Computed values

- (010) Nb<sub>2</sub>TaCN<sub>2</sub> surface (space group Immm), 4.4 Å film: DFT (PBE) (remark: doubtful: it includes the strain energy of another functional's geometry) γ<sub>surf</sub> 1.1 J/m²
- PdP2 (space group C2/c), (100) surface, 11.8 Å film: DFT (PBEsol) (remark: doubtful: it includes the strain energy of another functional's geometry) γ<sub>surf</sub> 1.1 J/m²
- (10-10) manganese bismuthide surface (space group P6<sub>3</sub>/mmc), 14.6 Å film: PET-OMat-S (machine-learned potential) γ<sub>surf</sub> 0.6 J/m²
- (001) AgAsO<sub>2</sub> surface (space group C2), 12.6 Å film: DFT (r2SCAN) (remark: doubtful: it includes the strain energy of another functional's geometry) γ<sub>surf</sub> 0.4 J/m²
- (010) VScGe<sub>2</sub>Si<sub>2</sub> surface (space group Amm2), 5.4 Å film: DFT (PBE) (remark: doubtful: it includes the strain energy of another functional's geometry) γ<sub>surf</sub> 1.5 J/m²
- (010) Si<sub>2</sub>COS surface (space group Cc), 6.2 Å film: DFT (PBE) (remark: doubtful: it includes the strain energy of another functional's geometry) γ<sub>surf</sub> -0.2 J/m²
- (0001) α-gallium sesquioxide surface, 4.5 Å film: DFT (PBE) (remark: doubtful: it includes the strain energy of another functional's geometry) γ<sub>surf</sub> 1.1 J/m²
- (11-20) Ca<sub>2</sub>NI surface (space group R-3m), 7.5 Å film: DFT (LDA) γ<sub>surf</sub> 0.7 J/m²
- (100) Ti<sub>4</sub>CN surface (space group I-4m2), 6.2 Å film: DFT (r2SCAN) (remark: doubtful: it includes the strain energy of another functional's geometry) γ<sub>surf</sub> 2.0 J/m²
- (010) GeSiO<sub>4</sub> surface (space group Cmmm), 9.2 Å film: DFT (PBEsol) γ<sub>surf</sub> 1.2 J/m²
- Ga3AsSb2 (space group P3m1), (11-20) surface, 6.3 Å film: DFT (PBEsol) γ<sub>surf</sub> 0.6 J/m²
- (001) B1 yttrium monoarsenide surface, 11.7 Å film: DFT (PBEsol) γ<sub>surf</sub> 0.8 J/m²
- BiSbSeTe2 (space group Cm), (010) surface, 8.5 Å film: PBE+D3 (remark: doubtful: it includes the strain energy of another functional's geometry) γ<sub>surf</sub> 0.6 J/m²
- MgZnO2 (space group Cm), (010) surface, 8.3 Å film: rigid-ion Morse (force field) γ<sub>surf</sub> 1.3 J/m²
- (11-20) WC-type niobium(III) nitride surface, 7.4 Å film: DFT (PBE) γ<sub>surf</sub> 2.8 J/m²
- (001) alpha-cristobalite germanium(IV) oxide surface (space group P4<sub>1</sub>2<sub>1</sub>2), 7.3 Å film: DFT (PBEsol) (remark: doubtful: it includes the strain energy of another functional's geometry) γ<sub>surf</sub> 1.5 J/m²